DFT results

PBEsol + Boltzmann transport gives C/bcc-Mo(100) (8.2 atoms nm⁻², randomly deposited, then annealed) (averaged over 2 configurations, surface cell area 159 Å²) (remark: the same calculation in r2SCAN missed its lab check; the bare face reconstructs in this cell) a diffuse scattering fraction 1 - p (0 for specular scattering) of 0.760 and a (ρ_film − ρ0)·t/2 for a thick film with two identical surfaces of 9.32 μΩ cm nm.

LAK + Boltzmann transport gives Si-terminated C54 TiSi2(111) with a flat, clean surface (cut with its top layer 0.28 Å above the next (Si) layer, primitive surface cell, with a the shortest axis and c the longest) (remark: the same calculation in r2SCAN missed its lab check on pure metals) a diffuse scattering fraction 1 - p (0 for specular scattering) of 0.529, a resistivity increase due to surface scattering times film thickness, per surface, for thick films, averaged over the direction of current flow of 12.81 μΩ cm nm, a (ρ_film − ρ0)·t/2 for a thick film with two identical surfaces, j ∥ [1-10] of 12.46 μΩ cm nm, an added resistivity times thickness per surface of a thick film (current perpendicular to [1-10]) of 13.16 μΩ cm nm, a 1 - p, unrelaxed (0 for a specular surface) of 0.516 and a surface-scattering contribution to the resistivity–thickness product per surface, thick-film limit, for fully diffuse scattering (p = 0) of 24.23 μΩ cm nm.

PBEsol + Boltzmann transport predicts that Al-terminated θ-CuAl2(110) roughened by 0.25 monolayer of its own atoms on random lattice sites (mean of 2 samples, cut with its top layer 1.35 Å above the next (Al) layer, termination variant 1, 163 Å² surface cell) (remark: the same calculation in r2SCAN missed its lab check on pure metals) has a diffuse scattering fraction 1 - p (0 for specular scattering) of 0.832, a resistivity increase due to surface scattering times film thickness, per surface, for thick films, averaged over the direction of current flow of 10.39 μΩ cm nm, a (ρ_film − ρ0)·t/2 for a thick film with two identical surfaces, j ∥ [001] of 9.69 μΩ cm nm and a (ρ_film − ρ0)·t/2 for a thick film with two identical surfaces, j ∥ [1-10] of 11.09 μΩ cm nm.

PBEsol + Boltzmann transport predicts that N-adsorbed PtSi(010) surface in the MnP structure, 1 N atom per cell (periodic surface cell of 134 Å²) (remark: the same calculation in r2SCAN missed its lab check on pure metals) has a diffuse scattering fraction 1 - p (0 for specular scattering) of 0.674, a resistivity increase due to surface scattering times film thickness, per surface, for thick films, averaged over the direction of current flow of 20.18 μΩ cm nm, a (ρ_film − ρ0)·t/2 for a thick film with two identical surfaces, j ∥ [100] of 20.71 μΩ cm nm, a (ρ_film − ρ0)·t/2 for a thick film with two identical surfaces, j ∥ [001] of 19.68 μΩ cm nm, a diffuse-scattering cross-section of a single defect of 51.0 Å² and a Δ(ρt)/nd with nd in nm⁻² (clean surface as reference) of 15.25 μΩ cm nm.

r2SCAN + Boltzmann transport predicts that fcc Ir(111) with one adsorbed C atom per cell (102 Å² surface cell) (remark: this method missed its lab check) has a diffuse scattering fraction 1 - p (0 for specular scattering) of 0.697, a (ρ_film − ρ0)·t/2 for a thick film with two identical surfaces of 4.09 μΩ cm nm, a diffuse-scattering cross-section of a single defect of 19.6 Å² and a Δ(ρt)/nd with nd in nm⁻² (clean surface as reference) of 1.15 μΩ cm nm.

LAK + Boltzmann transport gives Al-terminated CsCl-type NiAl(100) with 7.6 F atoms per nm², deposited at random and annealed (averaged over 2 configurations, surface cell area 131 Å²) (remark: the same calculation in r2SCAN missed its lab check on pure metals) a diffuse scattering fraction 1 - p (0 for specular scattering) of 0.552 and a (ρ_film − ρ0)·t/2 for a thick film with two identical surfaces of 6.23 μΩ cm nm.